{"compound": "InAl3N4", "space_group": "R3m", "system": "(11-20) surface, 4.8 Å film", "method": "PBEsol", "E_vac − E_CBM [eV]": 4.17}
{"compound": "Co4NiCu2", "space_group": "R3m", "system": "(11-20) surface, 6.1 Å film", "method": "r2SCAN+rVV10", "work function [eV]": 4.51}
{"compound": "delafossite copper aluminum oxide", "space_group": "No. 166", "system": "platinum substitutional on aluminum, 1 out of 16", "method": "r2SCAN+rVV10", "net spin magnetization integrated over the cell [μB]": 1, "largest single-site spin moment (m_max) [μB]": 0.584}
{"compound": "Y3RhPd2Ga3", "space_group": "No. 189", "method": "optPBE-vdW", "enthalpy of formation [eV per atom]": -0.89}
{"compound": "Pb2AlTaO6", "space_group": "R-3", "system": "neutral Al vacancy, 40-atom cell", "method": "r2SCAN", "computed largest energy gap near the Fermi level [eV]": 3.041, "computed electronic gap between occupied and empty levels [eV]": 0.000}
{"compound": "yttrium orthovanadate (YVO4)", "space_group": "No. 141", "system": "tungsten substitutional on yttrium, 1 out of 6", "method": "vdW-DF-cx", "remark": "doubtful: the moment doesn't fit the electron count, so bands are partly filled on this k-mesh", "computed largest energy gap near the Fermi level [eV]": 2.463, "computed electronic gap between occupied and empty levels [eV]": 0.000, "experiment": "undoped YVO4 (I41/amd): optical gap = 4.0 eV (absorption edge, approximate)"}
{"compound": "BaCaPb2Sn4O12", "space_group": "No. 123", "method": "PBEsol", "remark": "doubtful", "orientationally averaged effective hole mass (harmonic average) [mₑ]": 1.333}
{"compound": "Y3Ag8", "space_group": "No. 12", "system": "(1 1 0) surface, 7.6 Å thin film", "method": "HISS", "remark": "doubtful: the cells may differ in a second way, such as a distortion that only some of them made, so their differences needn't come from the stated change", "average DOS within approximately ±0.2 eV of the Fermi level [states/eV per atom]": 0.480}
{"compound": "BaPtPd2Ga4", "space_group": "No. 166", "system": "aluminum substitutional on gallium (13-fold site), 1 out of 16", "method": "GAM", "average DOS within approximately ±0.4 eV of the Fermi level [states/eV per atom]": 0.428}
{"compound": "HfZr2TiSi8", "space_group": "No. 38", "method": "r2SCAN+SOC", "average DOS within approximately ±0.4 eV of the Fermi level [states/eV per atom]": 0.257}
{"compound": "Mg5Pt2", "space_group": "No. 15", "method": "SevenNet-l3i5 (machine-learned potential)", "enthalpy of formation [eV per atom]": -0.63}
{"compound": "YPd2Sn2", "space_group": "No. 129", "method": "r2SCAN", "enthalpy of formation [eV per atom]": -0.75}
{"compound": "NbTi2Te2Se4", "space_group": "C2/m", "method": "r2SCAN+SOC", "average DOS within approximately ±0.4 eV of the Fermi level [states/eV per atom]": 0.494}
{"compound": "KAg3Te2", "space_group": "C2/m", "system": "(110) surface, 8.6 Å film", "method": "HSE06", "ionization energy [eV]": 4.46}
{"compound": "Ti4IrCo", "space_group": "P4/mmm", "method": "PET-OMat-S (machine-learned potential)", "G_H [GPa]": 74.11, "E_Hill [GPa]": 191.9, "elastic stiffness constant C11 [GPa]": 255.7, "elastic stiffness constant C12 [GPa]": 116.0, "elastic stiffness constant C13 [GPa]": 108.5, "elastic stiffness constant C33 [GPa]": 228.7}
{"compound": "Nb5W2", "space_group": "No. 139", "system": "neutral niobium-site vacancy (site 2 of 3), calculated in a cell of 35 atoms", "method": "r2SCAN+SOC", "average DOS within approximately ±0.4 eV of the Fermi level [states/eV per atom]": 0.998}
{"compound": "La2PdPtSi2", "space_group": "No. 7", "method": "PBEsol", "average DOS within approximately ±0.4 eV of the Fermi level [states/eV per atom]": 0.674, "mixing energy relative to LaPdSi and LaPtSi in the I41md structure [meV per atom]": -2.268}
{"compound": "Cr3Ta2NbC6", "space_group": "No. 156", "method": "PBEsol", "average DOS within approximately ±0.4 eV of the Fermi level [states/eV per atom]": 0.588, "spin polarization near the Fermi level [%]": 32.44, "largest single-site spin moment (m_max) [μB]": 1.493}
{"compound": "Nb2CuAl3", "space_group": "R-3m", "system": "neutral Al vacancy, 24-atom cell", "method": "HSE06", "computed electronic gap between occupied and empty levels [eV]": 0.000}
{"compound": "Ba2Rh", "space_group": "No. 164", "system": "(11-20) surface, 4.4 Å thin film", "method": "PET-MAD-S 1.6 (machine-learned potential)", "surface energy γ [J m⁻²]": 0.32}
{"compound": "Zr3AlS", "space_group": "No. 63", "system": "neutral antisite sulfur on the aluminum sublattice, calculated in a cell of 30 atoms", "method": "HSE06", "average DOS within approximately ±0.4 eV of the Fermi level [states/eV per atom]": 0.440}
{"compound": "palladium (Pd)", "system": "substitutional arsenic, 1 out of 27", "method": "HSE06", "average DOS within approximately ±0.4 eV of the Fermi level [states/eV per atom]": 1.188}
{"compound": "Ba2MgS2I2", "space_group": "No. 139", "system": "(1 0 0) surface, 9.9 Å thin film", "method": "PBEsol", "surface energy γ [J m⁻²]": 0.42}
{"compound": "Ti6WIr5", "space_group": "No. 65", "system": "(0 1 0) surface, 6.4 Å thin film", "method": "r2SCAN+D3(BJ)-ATM+SOC", "average DOS within approximately ±0.2 eV of the Fermi level [states/eV per atom]": 0.828}
{"compound": "BaAgBi", "space_group": "No. 187", "method": "r2SCAN", "average DOS within approximately ±0.4 eV of the Fermi level [states/eV per atom]": 0.141}
{"compound": "Fe5CoPd4", "space_group": "No. 47", "method": "HSE06", "remark": "doubtful: it includes the strain energy of another functional's geometry", "enthalpy of formation [eV per atom]": -0.31}
{"compound": "Zr3Pd2Al", "space_group": "P4/mmm", "system": "(101) surface, 11.7 Å film", "method": "PBEsol", "work function [eV]": 3.94}
{"compound": "Pb3S2Te", "space_group": "No. 15", "system": "(0 1 0) surface, 6.5 Å thin film", "method": "PBEsol", "surface energy γ [J m⁻²]": 0.50}
{"compound": "Zr4CuC2N", "space_group": "No. 166", "system": "(11-20) surface, 8.2 Å thin film", "method": "LDA", "remark": "doubtful: it includes the strain energy of another functional's geometry", "surface energy γ [J m⁻²]": 2.71}
{"compound": "CuAuF5", "space_group": "No. 15", "system": "chlorine substitutional on fluorine (next to 1 Au), 1 out of 20", "method": "rVV10", "energy of substitution [eV]": 1.07}
{"compound": "BaPtPd2", "space_group": "No. 12", "system": "neutral interstitial nitrogen, calculated in a cell of 36 atoms", "method": "r2SCAN+rVV10", "average DOS within approximately ±0.4 eV of the Fermi level [states/eV per atom]": 0.572}
{"compound": "ZrCoGe", "space_group": "No. 62", "system": "(1 0 0) surface, 13.0 Å thin film", "method": "PBEsol+DMFT", "largest local d moment surviving at long times in the paramagnet [μB]": 0.201, "largest instantaneous d-shell magnetic moment [μB]": 1.444, "mass enhancement m*/m": 1.219}